First-principles data

Calculations on Sr on the Y site in YRu2CP in C2/c, no. 15 (1 in 6) with r²SCAN yield a substitution energy of 1.56 eV. Calculations on Sc2AlSi2 in P4/mbm, no. 127 with GGA-PBEsol yield a density of states within about 0.2 eV of the Fermi level of 0.333 states/eV per atom. With TPSS, we obtain for As on the Pb site (site 1 of 2) in Pb3O4 in Pbam, no. 55 (1 in 12) (remark: doubtful: it includes the strain energy of another functional's geometry) a substitution energy of -0.47 eV. With r²SCAN+SOC, we obtain for a neutral Bi vacancy (next to 3 Al and 1 Ga) in ordered Ga0.5Al0.5Bi in R3m, no. 160 (28-atom cell) a density of states within about 0.4 eV of the Fermi level of 0.299 states/eV per atom. With M06-SX, we obtain for ordered Cs0.5Rb0.5Na2As0.75P0.25 in Fmm2, no. 42 a calculated band gap of 0.46 eV. Calculations on a (10-10)-oriented Mg6La2Ge3 surface in P-62m, no. 189 (14.2 Å film) with r²SCAN yield a density of states within about 0.2 eV of the Fermi level of 0.363 states/eV per atom. Calculations on a (10-10)-oriented UOs2 surface in P6_3/mmc, no. 194 (14.0 Å film) with PET-MAD-S 1.6 (machine-learned potential) yield a surface energy of 2.64 J/m2. With PET-MAD-S 1.6 (machine-learned potential), we obtain for the neutral Ga self-interstitial in In12GaSn3 in P4/mmm, no. 123 (32-atom cell, from the pure elements) a formation energy of 0.38 eV. Calculations on a neutral Sn vacancy (site 3 of 4) in Ba2Ga3Sn5 in P-4m2 (30-atom cell) with GGA-PBEsol yield a density of states within about 0.4 eV of the Fermi level of 0.448 states/eV per atom. With r²SCAN+D3(BJ), we obtain for neutral interstitial H in Y4RuIr2 in R-3m, no. 166 (28-atom cell) a density of states within about 0.4 eV of the Fermi level of 0.463 states/eV per atom. Calculations on the (010) surface of ZrMnGe in Pnma (3.7 Å film) with PBEsol+SOC yield a work function of 4.06 eV. Calculations on a (0 1 0)-oriented KCl2 surface in C2/m, no. 12 (6.5 Å film) with r²SCAN yield an electron affinity of 3.20 eV.